Calculated properties

According to DFT (r2SCAN), Hf3BN2 (Immm) has a cell length a of 3.273 Å, a length of lattice vector b of 4.606 Å, a c-axis lattice parameter of 9.823 Å, a theoretical density of 12.88 g/cm3, a mean NN distance of 2.303 Å and a minimum first-shell distance around B of 2.303 Å.

At the DFT (PBEsol) level, MgCN2 (magnesium carbodiimide) (R-3m) shows a formation energy from the elements of -0.68 eV atom⁻¹. When it is measured, the formation enthalpy is -61 kcal/mol (298 K).

According to HSE06+D3(BJ), InSb3STe2Se3 (Cm) (remark: doubtful: it includes the strain energy of another functional's geometry) has an excess enthalpy over a mechanical mixture of Cm InSb3STe5 and Cm InSb3SSe5 of -1.070 meV per atom.

At the hybrid DFT (HSE06) level, BePb4SSe4 (R3m) shows a cell volume per atom of 32.6 Å³ per atom.